Simulation summary

Task: estimate the DFT-PBEsol result for MoMn₂B₄ (Immm, No. 71).
Answer: density of states within about 0.4 eV of the Fermi energy 0.412 states/eV per atom, spin polarisation in the vicinity of the Fermi level -23.42 % and max. atomic spin moment ms 1.662 μB

Task: estimate the DFT-PBEsol result for a neutral vacant Sn site (site 1 of 5) in PdAu₃Cu₃Sn₅ (Cm, No. 8) (36-atom cell) (remark: doubtful: a label or description may not fit the structure that was computed).
Answer: density of states within about 0.4 eV of the Fermi energy 0.418 states/eV per atom

Q: What does DFT-r2SCAN give for Ni substituting for Zn in SrPtZn (P-6m2) (1 in 8)?
A: The density of states within about 0.4 eV of the Fermi energy is 0.440 states/eV per atom.

Task: estimate the DFT-HSE06 result for β-RhBi₂.
Answer: density of states within about 0.4 eV of the Fermi energy 0.211 states/eV per atom

Task: estimate the rev-vdW-DF2 result for a Na substitutional on Hf in HfZrSn (P31m, No. 157) (1 in 9).
Answer: density of states within about 0.4 eV of the Fermi energy 0.709 states/eV per atom

Q: What does DFT-HSE06 give for Pd4Au2Ag (P1)?
A: The density of states within about 0.4 eV of the Fermi energy is 0.644 states/eV per atom.

Task: estimate the HISS result for a neutral Ga vacancy in BaIr2GaSn (P4/nmm) (30-atom cell).
Answer: density of states within about 0.4 eV of the Fermi energy 0.312 states/eV per atom

Task: estimate the DFT-r2SCAN result for Ba2EuCu6Al3 (C2/m) (remark: doubtful).
Answer: density of states within about 0.4 eV of the Fermi energy 0.874 states/eV per atom